{"formula": "La3RuN5", "sg": "Pnma", "xc": "r2SCAN+rVV10", "crystal density [g/cm³]": 6.79, "E_coh per atom [eV atom⁻¹]": 5.86}
{"formula": "nitrogen(III) fluoride", "sg": "#147", "xc": "r2SCAN+rVV10", "crystal density [g/cm³]": 2.21, "E_coh per atom [eV atom⁻¹]": 2.39}
{"formula": "Mg2AgIn", "sg": "#123", "xc": "r2SCAN", "crystal density [g/cm³]": 5.51, "formation energy ΔEcp relative to the most competing phases [meV per atom]": 10, "E_coh per atom [eV atom⁻¹]": 2.34, "density of states at the Fermi level [per eV per atom]": 0.34}
{"formula": "β-vanadia", "xc": "r2SCAN+U+rVV10", "crystal density [g/cm³]": 3.87, "formation energy ΔEcp relative to the most competing phases [meV per atom]": 9, "measured": "V2O5 (Pmmn): density = 3.36 g/cm³ (293 K)"}
{"formula": "tantalum monophosphide", "sg": "#187", "xc": "r2SCAN", "crystal density [g/cm³]": 11.13, "formation energy ΔEcp relative to the most competing phases [meV per atom]": -187, "density of states at the Fermi level [per eV per atom]": 0.14, "measured": "TaP (I41md): density = 11.143 g/cm³ (X-ray)"}
{"formula": "mercury(II) metavanadate", "sg": "#12", "xc": "r2SCAN+D4", "crystal density [g/cm³]": 6.03}
{"formula": "Li2PbMg3O6", "sg": "C2/m", "xc": "r2SCAN", "crystal density [g/cm³]": 5.46, "formation energy ΔEcp relative to the most competing phases [meV per atom]": 8, "E_coh per atom [eV atom⁻¹]": 4.61}
{"formula": "Sc6Co5Cu3Sn6", "sg": "#156", "xc": "r2SCAN", "crystal density [g/cm³]": 6.83, "formation energy ΔEcp relative to the most competing phases [meV per atom]": 12, "E_coh per atom [eV atom⁻¹]": 4.43, "density of states at the Fermi level [per eV per atom]": 0.36}